Simulation summary

BEEF-vdW run on Hf3CrAl2C2 (space group P3m1), on the lattice of Ti3CrAl2C2 finished: computed band gap = 0.0 eV
GGA-PBEsol run on Sc2Sr2O5 (space group #123), uniaxial [100] strain of -3% finished: volume = 14 Å³ per atom
GGA-PBEsol run on AlGa4As2Sb3 (space group #44), (100) in-plane biaxial strain of -2% finished: energy relative to the unstrained cell = 8.528 meV/atom, mean in-plane stress, positive in tension = -2.555 GPa
r²SCAN run on NiCo2HfSi5 (space group #156), uniaxial [0001] strain of -0.8% finished: lattice constant a = 3.855 Å, lattice constant c = 9.619 Å, density = 6.646 g/cm³, mean distance to the nearest neighbour = 2.308 Å, shortest distance from Si to its first shell of neighbours = 2.230 Å, longest distance from Si to its first shell of neighbours = 2.846 Å
rVV10 run on V2LiNaS4 (space group #164) finished: volume = 16 Å³ per atom
r²SCAN run on InCd3 (space group #221), (001) in-plane biaxial strain of +1.6% finished: volume = 23 Å³ per atom
r2SCANh run on ZnCu2GeTe4 (space group #121) (remark: doubtful) finished: computed band gap = 0.3 eV
GGA-PBEsol run on TaNb2N3 (space group #139), at the lattice parameters of Nb2VN3 finished: mean distance to the nearest neighbour = 2.122 Å, mean distance from the Ta site to its 6 nearest neighbours = 2.138 Å
GGA-PBEsol run on ZrHfSi2O8 (space group #111) finished: volume = 10 Å³ per atom
r²SCAN run on CuPt4Ni4 (space group #139), (110) in-plane biaxial strain of +3% finished: net magnetic moment = 0.5 μB per atom
r²SCAN run on WMoTa2Si2C6 (space group #8), (001) in-plane biaxial strain of +2.4% finished: volume = 13 Å³ per atom
GGA-PBEsol run on Cd3Mn2Zr (space group #123) finished: density of states within about 0.4 eV of the Fermi level = 0.750 states/eV per atom, largest spin moment on one atom = 3.615 μB